Computed values

r²SCAN+U shifted to the HSE06 gap predicts that rhombohedral CaNi2(PO4)2 (No. 148) has an energy at which direct absorption first reaches 1 per micrometre of 5.62 eV, a calculated optical absorption onset relative to Eg of 0.00 eV, an energy at which direct absorption first reaches 10 per micrometre of 5.71 eV, a 589 nm absorption coefficient due to k-conserving transitions of 0.00 per μm and an ideal PCE at 0.5 μm absorber thickness (direct transitions only) of 0.0 %.

r2SCAN gives NaTlOsF6 (P312) an in-plane (ab) electron effective mass of 24 mₑ and a me* along c of 12 mₑ.

r²SCAN+rVV10 gives C4H10Cl4O2W (Cc) a m*h,a of 25 mₑ.

r2SCAN predicts that Sr2PdAg3In4 (P-4m2) has a nearest-neighbour bond length d(Ag–In) of 2.70 Å, a nearest-neighbour bond length d(Pd–In) of 2.70 Å and a nearest-neighbour bond length d(Sr–Ag) of 3.57 Å.

r²SCAN+U+rVV10 predicts that monoclinic V3OF11 (No. 4) has an intralayer electron effective mass of 18 mₑ, an electron DOS mass mde of 9.7 mₑ, a NC (300 K) of 7.6e+20 cm⁻³, a separation between the lowest conduction band and the next one of the same spin of 0.00 eV, an E_CBM(opposite spin) − E_CBM of 0.09 eV and an effective hole mass of 8.6 mₑ.

r2SCAN predicts that orthorhombic Sc3P2 (No. 62) has an average Bader volume of Sc of 12.6 Å3 and an average Bader volume of P of 28.3 Å3.

r2SCAN predicts that Cs2RuO4 (Pnma) has a shear modulus μ of 10.1 GPa, an E-modulus of 26.4 GPa, a Poisson's ratio of 0.31, a ρ_calc of 4.51 g/cm^3, a bulk modulus of elasticity of 22.8 GPa and a universal anisotropic index of 0.33.

r2SCAN gives TlCr4VS8 (Cm) a Néel temperature of 179 K, a MFA critical temperature Tc of 339 K, a Curie-Weiss temperature θCW of 38 K, a bandwidth of the spin-wave dispersion of 145 meV, a maximum spin-wave velocity of 8.8 km/s and a lowest magnon propagation speed of 3.8 km/s.

r2SCAN gives scheelite ScVO4 an electron DOS mass mde of 6.5 mₑ, a NC (300 K) of 4.1e+20 cm⁻³, a CB1–CB2 separation of 0.00 eV, an effective hole mass of 2.8 mₑ, a density of states effective mass of holes of 7.3 mₑ and an effective valence band density of states (300 K) of 4.9e+20 cm⁻³.

r2SCAN gives rhombohedral DyMo6Se8 (No. 148) a formation energy per atom of -0.84 eV per atom.

r²SCAN+rVV10 gives rhombohedral Rb6GeCl8 (No. 148) an electron DOS mass mde of 7.3 mₑ, a NC (300 K) of 4.9e+20 cm⁻³, a CB1–CB2 separation of 0.06 eV, an effective hole mass of 17 mₑ, a density of states effective mass of holes of 8.5 mₑ and an effective valence band density of states (300 K) of 6.2e+20 cm⁻³.

r2SCAN gives monoclinic MnAsS (No. 14) a N(EF) of 0.32 per eV per atom.